Computed values

Task: estimate the r2SCAN+rVV10 result for C5H4N2O7U [P21/c].
Answer: electron DOS effective mass 41 mₑ, effective density of states in the conduction band at room temperature 6.5e+21 cm⁻³, splitting between the lowest and second-lowest conduction bands 0.00 eV, effective hole mass 14 mₑ, in-plane hole mass 15 mₑ and hole DOS mass m_dh 7.4 mₑ

Task: estimate the r2SCAN+rVV10 result for C10H4F4O2 [P-1].
Answer: electron DOS effective mass 1.9 mₑ, effective density of states in the conduction band at room temperature 6.3e+19 cm⁻³, splitting between the lowest and second-lowest conduction bands 0.26 eV, effective hole mass 33 mₑ, hole DOS mass m_dh 9.5 mₑ and valence band effective density of states N_v at room temperature 7.3e+20 cm⁻³

Q: What does r²SCAN give for MnAlSi [Pnma]?
A: The electron DOS effective mass is 2.9 mₑ, the effective density of states in the conduction band at room temperature is 1.2e+20 cm⁻³, the splitting between the lowest and second-lowest conduction bands is 0.00 eV, the effective hole mass is 1.3 mₑ, the hole DOS mass m_dh is 3.4 mₑ and the valence band effective density of states N_v at room temperature is 1.6e+20 cm⁻³.

Q: What does r2SCAN+rVV10 give for Fr₂Rb₅O₂Br₃ [I4/mmm]?
A: The electron DOS effective mass is 0.35 mₑ, the effective density of states in the conduction band at room temperature is 5.3e+18 cm⁻³, the splitting between the lowest and second-lowest conduction bands is 0.85 eV, the effective hole mass is 1.6 mₑ, the hole DOS mass m_dh is 5.1 mₑ and the valence band effective density of states N_v at room temperature is 2.9e+20 cm⁻³.